compound; symmetry; case; functional; remark; substitution energy [eV]
Ca1 Cu1 Ge2 Pt1; I-4m2; Sr-for-Ca substitution (Sr_Ca), 1 in 5; optB88-vdW; doubtful: it includes the strain energy of another functional's geometry; -0.04
Cr2 Se3; P-31c; Ti-for-Cr substitution (Ti_Cr) (site 2 of 3), 1 in 16; PBEsol; -; -1.79
Zr3NbC4; Cmmm; Mn substituting for Zr (site 1 of 2), 1 in 12; HSE06; doubtful: it includes the strain energy of another functional's geometry; 4.40
N3 O2 Zr8; C2/m; Sn-for-Zr substitution (Sn_Zr) (next to 2 N and 2 O), 1 in 16; GAM; doubtful: it includes the strain energy of another functional's geometry; 1.92
Al3 As2 Ga1 N2; Pm; Sn-for-Al substitution (Sn_Al) (site 1 of 3), 1 in 12; PBEsol; -; 1.89
B20 PtAl; -; Ag-for-Pt substitution (Ag_Pt), 1 in 16; rev-vdW-DF2; doubtful: it includes the strain energy of another functional's geometry; 1.61
La2 Pt3 Si4 Sn1; C222; Pb-for-Si substitution (Pb_Si) (site 2 of 3), 1 in 12; AM05; doubtful: it includes the strain energy of another functional's geometry; 2.49
pyrochlore Bi2Pt2O7; -; Ga-for-Pt substitution (Ga_Pt), 1 in 8; PBEsol; -; -3.12
C3 Si4 Sn3; P1; Ge-for-C substitution (Ge_C) (site 3 of 3), 1 in 9; PBEsol; -; -0.24
V3Pd2; I4/mmm; W substituting for V (13-fold site), 1 in 15; r2SCAN+SOC; doubtful: it includes the strain energy of another functional's geometry; 0.60
N1 V1; I41md; Pb-for-vanadium substitution (Pb_V), 1 in 18; r²SCAN; -; 9.24
Mo1 N6 W5; P3m1; Nb-for-W substitution (Nb_W) (site 5 of 5), 1 in 20; r²SCAN; -; -1.13
Pt3In2; P63/mmc; Pb substituting for In (site 2 of 3), 1 in 16; PBEsol; -; 1.02
Cs3 H5 Pt1; P4/mbm; K-for-Cs substitution (K_Cs) (14-fold site), 1 in 12; LDA; doubtful: it includes the strain energy of another functional's geometry; 0.31
Pd1 Sn5; Fmmm; Co-for-Pd substitution (Co_Pd), 1 in 4; PBEsol; -; 1.14
CoSe; R3m; Bi substituting for Se, 1 in 15; PBEsol; -; 1.22
Ga3 Ir4 Mn1; I4/mmm; Fe-for-Mn substitution (Fe_Mn), 1 in 4; PBEsol; -; 0.51
Pt2 S2 Se1 Te1; Cm; Bi-for-Pt substitution (Bi_Pt) (next to 1 S, 2 Se and 3 Te), 1 in 12; HSE06; doubtful: it includes the strain energy of another functional's geometry; 1.91
BeCdGe2As4; I-4; Bi substituting for Cd, 1 in 5; HSE06; doubtful: it includes the strain energy of another functional's geometry; 2.64
Cs2 Pd1 S2; Immm; P-for-S substitution (P_S), 1 in 14; WC; doubtful: it includes the strain energy of another functional's geometry; 1.87
Al3 Cu2 Pd1 Sc1 Zr2; Amm2; In-for-Pd substitution (In_Pd), 1 in 4; HSE06; doubtful: it includes the strain energy of another functional's geometry; 2.51
PbFCl-type CaHCl; P4/nmm; Se substituting for Cl, 1 in 16; AM05; doubtful: it includes the strain energy of another functional's geometry; 2.81
O4 Pb3; Pbam; Ge-for-Pb substitution (Ge_Pb) (site 2 of 2), 1 in 12; LDA; -; 0.06
Ga1 Pt6 Y1; P4/mmm; Li-for-Ga substitution (Li_Ga), 1 in 4; HSE06; doubtful: it includes the strain energy of another functional's geometry; 0.77
As7 Re3; Im-3m; Sb-for-As substitution (Sb_As) (next to 1 As and 3 Re), 1 in 28; OFR2; doubtful: it includes the strain energy of another functional's geometry; 0.46
A15 Nb3Al; -; Be-for-Al substitution (Be_Al), 1 in 8; PET-OMAD-S (machine-learned potential); -; 1.11
K2 Te5; C2/m; As-for-Te substitution (As_Te) (4-fold site), 1 in 20; r²SCAN; doubtful; 1.02
orthorhombic GeSe; -; Cd-for-Ge substitution (Cd_Ge), 1 in 16; HSE06; doubtful: it includes the strain energy of another functional's geometry; -0.26
Ca2Fe2Ge2N; C2/m; C substituting for N, 1 in 4; SevenNet-0 (machine-learned potential); -; 1.31
Al3 In4 Sb7; Imm2; Hg-for-In substitution (Hg_In) (site 2 of 2), 1 in 8; HSE06; doubtful: it includes the strain energy of another functional's geometry; 1.08
InGaS3; P61; Zn substituting for Ga, 1 in 6; PBEsol; -; 1.45
Cu3SbS4; Pmn21; Bi substituting for Sb, 1 in 4; r²SCAN; -; 0.08